Relaxed structures from a DFT study of O on P's site at the P core of the 90° Shockley partial in InP (F-43m)

They can include metastable forms and reference structures, such as a clean host or a free molecule. Learned potentials proposed many of the starting structures, and made any amorphous part.

The defect in the dipole's cell (In288OP287, charge -1), relaxed in r2SCAN:
576
Lattice="20.4103 -20.5032 0.021 22.9027 20.5032 -0.0398 0 0 16.707" pbc="T T T"
In 23.611 -16.661 0.017
P 16.29 -14.074 0.012
P 23.504 -14.102 0.011
In 18.71 -13.226 0.014
P 11.417 -10.659 0.022
P 18.68 -10.666 0.012
P 25.855 -10.664 0.004
In 21.095 -9.814 0.012
P 21.142 -7.255 0.013
P 28.249 -7.296 0.007
In 30.646 -6.519 0.019
In 8.949 -6.367 0.021
In 16.336 -6.39 0.006
In 23.553 -6.389 0.014
P 30.626 -3.948 -0.006
P 8.849 -3.812 0.022
P 16.486 -3.838 0.003
P 23.712 -3.83 0.015
In 3.965 -2.979 0.011
In 18.935 -2.981 0.014
In 26.128 -2.954 0.024
P 19.371 -0.448 0.011
In 1.113 0.427 0.012
In 8.184 0.406 0.044
In 21.784 0.439 0.016
P 22.074 2.991 0.007
P 36.895 2.986 -0.014
P 14.997 3.109 -0.009
In 17.373 3.904 0.006
In 24.495 3.86 0.016
In 39.313 3.871 -0.024
P 17.439 6.447 0.008
P 24.601 6.418 0.005
P 31.891 6.358 0.012
In 19.83 7.285 0.001
In 27.025 7.258 0.014
In 34.311 7.261 -0.005
P 12.64 9.797 -0.007
P 19.84 9.836 0
P 27.054 9.822 -0.001
In 15.042 10.609 0.015
In 22.236 10.696 -0.007
In 29.473 10.678 0.007
P 15.011 13.158 0.042
P 29.44 13.242 -0.013
P 22.183 13.254 -0.016
In 17.395 14.021 -0.018
In 24.588 14.107 -0.019
P 24.455 16.663 -0.034
In 33.055 -3.556 0.15
P 3.537 -0.441 0.075
In 31.851 3.779 0.094
In 14.532 0.598 0.209
O 34.516 -0.416 1.336
In 12.047 0.598 1.475
P 36.041 -0.579 1.815
P 12.749 -3.717 1.936
In 12.67 -6.296 2.036
P 30.351 -0.497 2.039
P 11.42 3.042 2.023
In 6.754 3.9 2.04
In 9.065 7.289 2.038
P 17.623 -17.503 2.101
In 20.032 -16.645 2.105
P 19.915 -14.089 2.101
P 27.083 -14.056 2.075
In 15.047 -13.243 2.105
In 22.321 -13.234 2.1
P 15.045 -10.667 2.098
P 22.29 -10.677 2.097
P 29.447 -10.672 2.085
In 31.854 -9.875 2.098
In 10.214 -9.764 2.119
In 17.472 -9.811 2.103
In 24.689 -9.808 2.1
P 24.73 -7.253 2.099
P 31.836 -7.332 2.108
P 10.229 -7.177 2.106
P 17.524 -7.246 2.108
In 19.952 -6.394 2.104
In 27.13 -6.39 2.109
P 5.221 -3.818 2.112
P 20.112 -3.836 2.11
P 27.275 -3.835 2.104
In 36.566 -3.073 2.077
In 22.544 -2.96 2.103
In 7.643 -2.914 2.148
In 15.277 -2.926 2.067
P 15.899 -0.439 2.123
P 22.988 -0.423 2.088
In 4.783 0.432 2.141
In 18.271 0.427 2.117
In 25.459 0.428 2.065
In 40.857 0.447 2.057
P 33.117 2.897 2.144
P 4.391 2.979 2.08
P 18.505 2.984 2.091
P 25.726 2.986 2.081
In 28.19 3.796 2.106
In 35.582 3.773 2.081
In 13.782 3.944 2.055
In 20.9 3.856 2.096
P 21.004 6.414 2.09
P 28.253 6.374 2.086
P 35.529 6.359 2.07
P 13.837 6.478 2.086
In 30.688 7.219 2.126
In 16.242 7.265 2.096
In 23.407 7.279 2.093
P 16.242 9.811 2.107
P 23.436 9.84 2.084
P 30.71 9.807 2.091
In 18.634 10.663 2.089
In 25.848 10.696 2.084
P 18.584 13.215 2.084
P 25.81 13.259 2.073
In 20.968 14.092 2.073
In 28.227 14.124 2.079
P 20.835 16.647 2.058
In 23.223 17.513 2.053
P 22.85 20.059 2.054
In 34.237 -6.539 2.17
In 29.687 -2.985 2.161
P 34.213 -3.974 2.279
P 7.236 -0.376 2.262
In 32.873 0.361 2.502
P 12.313 -0.419 3.863
In 37.087 0.425 4.003
In 11.64 -2.884 4.095
P 39.585 -0.428 4.075
P 14.92 2.973 4.126
In 39.279 3.842 4.145
In 10.262 3.942 4.121
P 10.255 6.484 4.127
P 24.435 16.649 4.146
In 19.63 17.536 4.135
P 21.228 -17.516 4.191
In 23.627 -16.657 4.192
P 16.282 -14.097 4.187
P 23.509 -14.102 4.187
In 18.7 -13.241 4.188
In 25.903 -13.241 4.18
P 11.421 -10.677 4.198
P 18.681 -10.68 4.185
P 25.86 -10.688 4.184
In 13.833 -9.764 4.178
In 21.095 -9.822 4.186
In 28.255 -9.848 4.178
P 21.148 -7.264 4.185
P 28.258 -7.307 4.191
P 13.859 -7.18 4.157
In 30.653 -6.501 4.206
In 16.309 -6.361 4.19
In 23.555 -6.389 4.187
In 9.027 -6.239 4.197
P 30.69 -3.987 4.24
P 37.699 -3.909 4.188
P 16.428 -3.799 4.197
P 23.716 -3.835 4.183
P 9.062 -3.632 4.205
In 3.936 -2.99 4.189
In 18.897 -2.963 4.185
In 26.13 -2.957 4.197
P 3.538 -0.447 4.184
P 19.354 -0.432 4.24
P 26.614 -0.434 4.156
In 29.129 0.337 4.218
In 1.133 0.435 4.165
In 14.71 0.4 4.2
In 21.786 0.435 4.181
P 29.402 2.922 4.193
P 22.091 2.988 4.173
P 36.849 2.983 4.162
P 7.872 3.106 4.15
In 17.31 3.83 4.169
In 24.517 3.85 4.169
P 31.902 6.304 4.214
P 17.408 6.39 4.18
P 24.62 6.416 4.168
In 19.803 7.25 4.177
In 34.309 7.237 4.168
In 12.651 7.294 4.173
In 27.044 7.269 4.168
P 12.637 9.833 4.175
P 19.826 9.807 4.174
P 27.081 9.843 4.164
In 15.042 10.63 4.196
In 22.221 10.678 4.171
In 29.505 10.721 4.17
P 15.017 13.173 4.233
P 22.17 13.237 4.161
P 29.509 13.306 4.158
In 17.393 14.05 4.177
In 24.573 14.093 4.158
In 31.892 3.696 4.28
In 33.028 -3.042 4.365
In 8.358 0.588 4.391
P 32.56 -0.625 4.743
In 10.842 0.589 5.662
P 36.263 -0.478 6.206
In 25.376 0.438 6.218
In 40.819 0.431 6.166
P 11.43 3.038 6.183
In 13.82 3.857 6.229
P 13.834 6.414 6.24
In 9.065 7.283 6.227
In 25.845 10.678 6.25
P 25.801 13.239 6.242
In 20.967 14.097 6.246
In 28.216 14.1 6.239
P 20.831 16.655 6.225
In 23.218 17.525 6.232
P 22.854 20.075 6.211
P 17.599 -17.516 6.274
In 20.014 -16.661 6.277
P 19.905 -14.101 6.278
P 27.081 -14.063 6.282
In 15.064 -13.226 6.273
In 22.312 -13.246 6.276
P 15.049 -10.657 6.261
P 22.281 -10.688 6.276
P 29.449 -10.675 6.266
In 31.85 -9.861 6.287
In 10.213 -9.771 6.282
In 17.475 -9.814 6.27
In 24.679 -9.816 6.268
P 17.525 -7.255 6.263
P 24.715 -7.265 6.277
P 31.842 -7.326 6.293
P 10.227 -7.183 6.282
In 34.229 -6.501 6.344
In 19.95 -6.403 6.268
In 27.115 -6.407 6.279
In 12.666 -6.301 6.269
P 27.23 -3.865 6.294
P 5.199 -3.849 6.266
P 20.1 -3.849 6.261
P 12.736 -3.717 6.276
In 22.526 -2.975 6.259
In 36.521 -3.023 6.269
In 7.61 -2.922 6.27
In 15.243 -2.913 6.307
In 29.597 -2.916 6.289
P 30.21 -0.481 6.349
P 6.989 -0.434 6.324
P 22.951 -0.44 6.253
In 4.622 0.425 6.307
In 18.114 0.43 6.314
P 4.38 2.983 6.266
P 18.484 2.975 6.26
P 25.706 2.991 6.257
In 20.893 3.836 6.255
In 28.162 3.828 6.255
In 35.614 3.829 6.281
In 6.754 3.89 6.266
P 21.001 6.399 6.26
P 28.238 6.399 6.258
P 35.552 6.398 6.259
In 16.228 7.248 6.266
In 30.675 7.232 6.277
In 23.408 7.262 6.255
P 16.238 9.799 6.279
P 23.433 9.824 6.254
P 30.705 9.816 6.259
In 18.633 10.649 6.262
P 18.589 13.199 6.257
P 34.203 -3.971 6.409
P 15.652 -0.376 6.423
P 33.217 2.886 6.396
In 33.877 0.37 6.627
P 10.572 -0.436 8.037
In 28.814 0.397 8.221
P 13.887 -7.235 8.333
P 37.702 -3.931 8.344
In 26.053 -2.967 8.35
In 11.267 -2.905 8.267
P 19.358 -0.456 8.347
P 39.777 -0.451 8.322
In 21.767 0.436 8.327
In 37.393 0.417 8.252
P 7.931 2.981 8.33
P 22.074 2.985 8.348
P 15.001 3.105 8.34
In 24.498 3.848 8.342
In 10.291 3.893 8.282
In 39.287 3.857 8.334
P 10.252 6.441 8.306
P 24.603 6.41 8.348
In 12.654 7.248 8.327
In 34.286 7.235 8.341
In 27.025 7.257 8.346
P 12.645 9.788 8.334
P 27.053 9.822 8.344
In 22.238 10.691 8.342
In 29.474 10.673 8.347
P 22.182 13.249 8.334
P 29.44 13.239 8.335
In 17.39 14.028 8.342
In 24.587 14.103 8.332
P 24.453 16.659 8.318
In 19.643 17.496 8.328
P 21.217 -17.522 8.367
In 23.613 -16.658 8.37
P 16.278 -14.088 8.367
P 23.509 -14.099 8.365
In 18.698 -13.238 8.367
In 25.892 -13.2 8.354
P 11.408 -10.678 8.377
P 18.669 -10.678 8.364
P 25.87 -10.653 8.357
In 13.833 -9.806 8.355
In 21.084 -9.826 8.362
In 28.273 -9.815 8.351
P 21.122 -7.269 8.365
P 28.298 -7.266 8.361
In 8.947 -6.368 8.371
In 16.327 -6.398 8.356
In 23.53 -6.404 8.361
In 30.695 -6.424 8.371
P 23.653 -3.851 8.366
P 30.767 -3.877 8.36
P 8.849 -3.813 8.373
P 16.476 -3.845 8.352
In 3.963 -2.981 8.364
In 18.922 -2.988 8.355
P 3.535 -0.443 8.431
P 26.384 -0.43 8.377
In 1.111 0.426 8.37
In 8.184 0.405 8.395
P 29.323 2.947 8.362
P 36.878 2.946 8.357
In 31.812 3.718 8.409
In 17.378 3.897 8.352
P 31.871 6.32 8.371
P 17.442 6.442 8.353
In 19.835 7.278 8.351
P 19.842 9.83 8.353
In 15.04 10.622 8.37
P 15.008 13.167 8.405
In 33.162 -3.08 8.555
In 14.542 0.593 8.556
P 33.915 -0.617 9.148
In 12.054 0.595 9.824
P 35.955 -0.624 10.116
P 12.749 -3.719 10.288
P 27.08 -14.063 10.426
P 22.281 -10.685 10.448
P 29.443 -10.685 10.434
In 31.855 -9.91 10.438
In 24.68 -9.819 10.448
P 31.838 -7.376 10.437
P 24.711 -7.267 10.446
In 27.111 -6.415 10.439
In 12.668 -6.297 10.387
P 27.202 -3.863 10.433
In 36.508 -3.127 10.43
In 29.597 -3.022 10.418
In 15.277 -2.929 10.42
P 29.909 -0.475 10.364
In 25.242 0.466 10.443
In 40.868 0.451 10.422
P 4.391 2.975 10.431
P 11.423 3.038 10.373
P 18.508 2.978 10.441
P 25.677 3.002 10.449
In 35.52 3.712 10.422
In 20.904 3.845 10.445
In 28.135 3.842 10.439
In 6.754 3.894 10.392
In 13.786 3.938 10.406
P 35.496 6.312 10.421
P 21.008 6.405 10.441
P 28.227 6.409 10.448
P 13.84 6.472 10.435
In 9.062 7.278 10.388
In 16.248 7.254 10.443
In 23.41 7.272 10.438
P 23.438 9.834 10.434
P 30.703 9.817 10.439
In 18.637 10.659 10.443
In 25.849 10.693 10.432
P 18.587 13.213 10.439
P 25.812 13.256 10.424
In 20.973 14.083 10.428
In 28.229 14.122 10.427
P 20.842 16.638 10.416
In 23.228 17.508 10.41
P 22.856 20.055 10.423
P 17.627 -17.506 10.451
In 20.036 -16.647 10.457
P 19.911 -14.094 10.453
In 15.019 -13.272 10.453
In 22.318 -13.24 10.452
P 15.027 -10.691 10.451
In 10.209 -9.763 10.465
In 17.454 -9.829 10.454
P 17.504 -7.263 10.461
P 10.227 -7.176 10.458
In 34.218 -6.557 10.532
In 19.929 -6.409 10.455
P 20.069 -3.851 10.465
P 5.223 -3.82 10.462
In 22.49 -2.973 10.451
In 7.645 -2.916 10.499
P 15.903 -0.443 10.477
P 22.835 -0.428 10.469
In 4.786 0.429 10.493
In 18.279 0.421 10.468
In 30.667 7.233 10.453
P 16.248 9.799 10.451
P 7.239 -0.377 10.614
P 33.003 2.863 10.557
P 34.168 -4.022 10.668
In 32.249 0.393 10.807
P 12.318 -0.419 12.216
In 11.643 -2.884 12.448
P 39.564 -0.439 12.432
In 28.795 0.421 12.435
In 37.083 0.418 12.354
P 21.232 -17.519 12.543
In 23.63 -16.661 12.545
P 16.271 -14.105 12.536
P 23.505 -14.108 12.54
In 25.899 -13.254 12.532
In 18.693 -13.248 12.538
P 11.415 -10.674 12.547
P 18.671 -10.688 12.537
P 25.846 -10.704 12.534
In 28.242 -9.88 12.526
In 13.829 -9.766 12.529
In 21.085 -9.832 12.536
P 21.13 -7.274 12.536
P 28.231 -7.341 12.529
P 13.854 -7.182 12.511
In 30.644 -6.618 12.526
In 16.305 -6.365 12.546
In 23.534 -6.403 12.53
In 9.028 -6.236 12.549
P 30.598 -4.097 12.488
P 37.692 -3.895 12.541
P 23.664 -3.848 12.532
In 3.944 -2.994 12.542
In 26.065 -2.98 12.515
P 3.547 -0.45 12.54
P 26.403 -0.433 12.525
In 1.147 0.434 12.522
P 29.327 2.949 12.549
P 14.922 2.972 12.481
P 22.074 2.99 12.542
P 36.844 2.966 12.493
P 7.873 3.102 12.503
In 17.314 3.823 12.523
In 39.288 3.838 12.487
In 10.264 3.935 12.472
In 24.492 3.867 12.538
P 17.411 6.383 12.532
P 24.61 6.429 12.533
P 10.254 6.477 12.478
In 19.807 7.243 12.528
In 34.3 7.243 12.506
In 12.653 7.279 12.524
In 27.03 7.288 12.533
P 12.64 9.817 12.524
P 19.83 9.8 12.525
P 27.077 9.856 12.524
In 15.053 10.592 12.546
In 22.226 10.672 12.523
In 29.501 10.729 12.521
P 22.177 13.23 12.515
P 29.509 13.312 12.511
In 17.396 14.048 12.529
In 24.58 14.089 12.512
P 24.444 16.644 12.499
In 19.635 17.522 12.487
P 16.419 -3.803 12.557
P 9.064 -3.63 12.558
In 18.886 -2.968 12.553
P 19.319 -0.434 12.62
In 14.716 0.399 12.555
In 21.738 0.442 12.592
In 31.806 3.785 12.61
P 31.869 6.361 12.572
P 15.035 13.132 12.567
In 32.894 -3.179 12.71
In 8.362 0.585 12.743
P 32.18 -0.702 13.308
In 10.845 0.587 14.015
P 30.188 -0.625 14.323
In 29.554 -3.116 14.54
In 40.821 0.439 14.522
P 11.429 3.037 14.538
P 17.606 -17.511 14.618
In 20.024 -16.658 14.626
P 19.902 -14.101 14.629
P 27.079 -14.069 14.635
In 15.08 -13.21 14.626
In 22.311 -13.249 14.628
P 22.273 -10.691 14.627
P 29.443 -10.687 14.618
P 15.054 -10.646 14.614
In 31.85 -9.894 14.638
In 10.214 -9.764 14.635
In 17.481 -9.808 14.625
In 24.671 -9.827 14.618
P 31.834 -7.353 14.642
P 24.696 -7.275 14.623
P 10.228 -7.177 14.636
P 17.529 -7.25 14.619
In 19.955 -6.399 14.627
In 27.096 -6.444 14.615
In 12.668 -6.298 14.624
P 27.165 -3.89 14.616
P 5.204 -3.848 14.622
P 20.107 -3.845 14.625
P 12.736 -3.715 14.632
In 36.517 -3.057 14.632
In 22.533 -2.972 14.635
In 7.613 -2.922 14.625
P 36.144 -0.489 14.561
P 22.953 -0.434 14.649
In 33.87 0.577 14.625
P 4.38 2.981 14.621
P 18.478 2.978 14.623
P 25.685 3.005 14.631
In 20.885 3.842 14.625
In 28.127 3.847 14.623
In 6.754 3.885 14.619
In 13.82 3.857 14.584
In 35.671 3.881 14.62
P 13.832 6.414 14.599
P 20.997 6.403 14.621
P 28.23 6.411 14.625
P 35.559 6.431 14.6
In 16.231 7.236 14.621
In 9.063 7.271 14.579
In 23.402 7.269 14.62
In 30.658 7.266 14.645
P 16.244 9.784 14.636
P 23.433 9.83 14.614
P 30.699 9.84 14.618
In 18.636 10.644 14.611
In 25.845 10.683 14.613
P 18.595 13.198 14.605
P 25.803 13.243 14.601
In 20.975 14.092 14.598
In 28.219 14.101 14.596
P 20.841 16.653 14.573
In 23.229 17.524 14.581
P 22.852 20.073 14.558
In 34.24 -6.587 14.664
P 34.197 -4.018 14.7
In 15.242 -2.912 14.668
P 6.995 -0.434 14.678
In 4.628 0.424 14.661
In 18.101 0.434 14.695
In 25.369 0.458 14.659
P 33.221 3.008 14.712
P 15.642 -0.374 14.788
P 10.572 -0.436 16.392
In 11.266 -2.904 16.623
P 39.743 -0.445 16.647
In 37.361 0.458 16.618
In 10.29 3.895 16.637
P 21.214 -17.522 16.72
In 25.887 -13.21 16.708
In 13.844 -9.793 16.711
In 28.257 -9.845 16.705
P 13.894 -7.224 16.688
P 37.711 -3.933 16.69
P 26.685 -0.431 16.658
In 29.197 0.389 16.68
P 7.931 2.982 16.686
P 29.395 2.951 16.677
P 10.251 6.443 16.663
In 12.652 7.253 16.686
In 19.652 17.503 16.667
